Computed values

formula & space group & case & method & remark & Seebeck coefficient (1e+18 cm⁻³ doping, 600 K) [μV K⁻¹] & Seebeck coefficient (1e+19 cm⁻³ doping, 600 K) [μV K⁻¹] & Seebeck coefficient (1e+20 cm⁻³ doping, 600 K) [μV K⁻¹] & Seebeck coefficient (1e+21 cm⁻³ doping, 600 K) [μV K⁻¹] \\
\hline
NiGeS$_{3}$ & C2/m, No. 12 & hole transport & r²SCAN with spin–orbit coupling & The undoped crystal's own electrons and holes change the coefficient by 10 μV/K or more up to 10¹⁹ per cm³ at 900 K, and the second set's often at heavier doping and lower temperature too. Those values, of which some even have their sign reversed, hang on the gap, and on giving electrons and holes the same relaxation time. r2SCAN usually makes a gap too narrow & 752 & 558 & 361 & 173 \\